{"formula": "Al", "sg": "Fm-3m", "case": "Ru-H pair (Ru on Al's site and interstitial H), 108-site supercell, 4.41 Å apart, sharing 1 host neighbour, H beside 4 Al", "xc": "DFT-r2SCAN", "d_min(H-Al) [Å]": 1.83}
{"formula": "CuAl2", "sg": "I4/mcm", "case": "H interstitial, most favorable position, H 2-fold coordinated by Al", "xc": "DFT-r2SCAN", "d_min(H-Al) [Å]": 1.63, "distance from H to the nearest ideal Al lattice site [Å]": 1.35}